A 2D sheet of AlSe in C2/m (1 layer thick) was studied in DFT (LDA), where its ionization energy equals 5.28 eV.